formula  symmetry  functional  remark  E_f [eV per atom]
Cu2Ni5Ti  I4/mmm  MACE-MPA-0 (machine-learned potential)  -  -0.23
MoNbCr2N4  P3m1  HSE06 hybrid DFT  doubtful: it includes the strain energy of another functional's geometry  -0.30